DFT results

* TiTa2Bi(001) in P4/nmm, #129: r²SCAN adsorption energy of whole H2O in r2SCAN -0.11 eV
* rocksalt TaC(100) in Fm-3m, #225: r²SCAN adsorption energy of whole H2O in r2SCAN -0.63 eV